DFT results

r2SCAN+rVV10 predicts that one CH4 molecule in GeSe<sub>2</sub> (amorphous) (most stable site in a single supercell, center 3.27 Å from the nearest unperturbed host atom, shortest guest–host distance d(H–Se) = 2.88 Å, static) (remark: a learned potential made the glass) has a 7th highest harmonic frequency of the guest (host atoms fixed) of 1310 cm⁻¹, a 8th highest harmonic frequency of the guest (host atoms fixed) of 1300 cm⁻¹, a 9th highest harmonic frequency of the guest (host atoms fixed) of 1300 cm⁻¹, a 10th highest harmonic frequency of the guest (host atoms fixed) of 250 cm⁻¹, a 11th highest harmonic frequency of the guest (host atoms fixed) of 210 cm⁻¹ and a 12th highest harmonic frequency of the guest (host atoms fixed) of 170 cm⁻¹. ωB97X-D3(BJ) gives the product complex for the gas-phase protonolysis reaction Pt(NH<sub>2</sub>)<sub>2</sub>F<sub>4</sub> + NH<sub>3</sub> → Pt(NH<sub>2</sub>)<sub>3</sub>F<sub>3</sub> + HF (singlet spin state) (remark: spin-contaminated) a Pt-F internuclear distance for the bond broken in going from reactants to products of 3.63 Å, a Mayer bond order for the platinum–fluorine bond that undergoes cleavage in the reaction of 0.02, a H-N internuclear distance for the bond broken in going from reactants to products of 2.62 Å, a Mayer bond order for the hydrogen–nitrogen bond that undergoes cleavage in the reaction of 0.00, a r(Pt–N) for the bond made in the reaction of 2.02 Å and a Mayer bond order (MBO) of the Pt–N bond created during the reaction of 0.72. transition-state theory with Eckart tunneling on PW6B95-D3(BJ)//ωB97X-D3(BJ) gives the ligand redistribution Rh(CH<sub>2</sub>CHCH<sub>2</sub>)(CO)<sub>2</sub>(g) + SiCl(CH<sub>3</sub>)<sub>3</sub>(g) → RhCl(CO)<sub>2</sub>(g) + Si(CH<sub>2</sub>CHCH<sub>2</sub>)(CH<sub>3</sub>)<sub>3</sub>(g) (remark: not checked against measurements) a log10 rate constant (cm3 molecule-1 s-1, 100 °C, high-P limit) of -32.3, a log10 rate constant (cm3 molecule-1 s-1, 200 °C, high-P limit) of -28.9, a log10 rate constant (cm3 molecule-1 s-1, 300 °C, high-P limit) of -26.7 and a log10 rate constant (cm3 molecule-1 s-1, 400 °C, high-P limit) of -25.1. r2SCAN-D4//ωB97X-D3(BJ) gives the reactant complex (RC) of the oxidative addition Ru(CO)<sub>3</sub>(g) + HF(g) → RuHF(CO)<sub>3</sub>(g) (singlet spin state) (remark: not checked against measurements) an enthalpy minus the summed enthalpies of the isolated reactants, all at 298 K of -57.2 kJ/mol. LAK on r2SCAN geometries predicts that an O atom (bonded to 4 In; to 4 In and 1 Ga without the defect; 3.95 Å from the defect) at interstitial H (charge -1; as a hydroxyl; nearest metals In at 2.4 Å, In at 2.5 Å, In at 2.5 Å, In at 2.6 Å and Ga at 3.0 Å) in amorphous In-Ga oxide (In:Ga = 2:1) (remark: such values missed their lab check; a learned potential made the glass; metals trap two of the electrons, and in HSE06 such forms are almost never as stable as charge +1; includes a lasting rearrangement of the glass; the sign means little, as η is near 1) has a ¹⁷O quadrupole coupling C_Q (eQV_zz/h) of -1.28 MHz. rev-vdW-DF2 gives surface-bound OH on aluminum-terminated Ni<sub>2</sub>Al<sub>3</sub>(10-11) (remark: this method missed its lab check) a formation energy relative to H<sub>2</sub>O(g) and H<sub>2</sub>(g) of -1.84 eV. HSE06 (relaxed in HSE06) gives O_i in a-In-Ga-Zn-O (In:Ga:Zn = 2:1:3) (at a site where it rests at charge 0 as a peroxide ion, with O bonded to Zn at 1.95 Å, Zn at 2.13 Å, In at 2.24 Å, and O bonded to Zn at 2.02 Å, Ga at 2.16 Å, Zn at 2.47 Å, Fermi level at the conduction band minimum, against ½O2) (remark: a learned potential made the glass; not checked against measurements, and a related check on crystals missed; one site in one model; a lower form of another sort isn't counted) an energy of formation for charge state -1 of 0.66 eV. optB86b-vdW predicts that a 5-layer stack of BN in Ab Bc Cb Bc Ca stacking (sites lettered from the bottom, anions in capitals) (remark: not checked against measurements; this method probably binds layers somewhat too strongly) has an interlayer binding energy per interface of 25.45 meV/Å^2. HSE06 hybrid DFT predicts that a pair made of a Ba-on-Hf substitution and a S-on-O substitution in monoclinic HfO<sub>2</sub> (charge -1, spin 1/2, on the O site with 3 Hf at a mean 2.08 Å, about C1 symmetry, nucleus: O with 3 Hf at 2.06 to 2.25 Å and 1 S at 2.31 Å, 2.31 Å from the atom with the most spin) (remark: this charge is never the stable one) has a spin-up minus spin-down p occupation in the atom's PAW sphere of 0.250 electrons. r2SCAN + Landauer transport gives Si at the Σ7 (321) symmetric tilt boundary with a [-111] tilt axis in fcc copper (substitutional (Cu replaced), solute loading 1.05 atoms per nm²) (remark: this method missed its lab check on pure metals' clean boundaries; may not be converged) a change in specific resistance relative to the clean grain boundary of 0.026 fΩ m², an ASR (area-specific resistance) of 0.183 fΩ m², a 1 − T̄ (T̄ = mean electron transmission probability) of 17.3 % and a ballistic Landauer conductance per unit area of 0.9462 ×10¹⁵ S/m². r2SCAN meta-GGA predicts that Si (space group P63/mmc) (hexagonal-diamond structure, in shear on (0001) along [1-100], other stresses relaxed) has a shortest Si–Si bond length at peak stress among bonds present in the unstrained crystal of 2.3 Å and a maximum Si-Si distance at maximum stress among pairs that are neighbors at zero strain of 2.43 Å. RPBE on rescaled r2SCAN geometries gives the W-N pair (W on Mo's site and interstitial N) in Mo (space group Im-3m, cubic) (108-site supercell, pair separation 2.17 Å, 4 common host neighbors, N coordinated by 5 Mo) (remark: not checked against measurements) an E<sub>bind</sub> (> 0 attractive, < 0 repulsive) of -0.096 eV.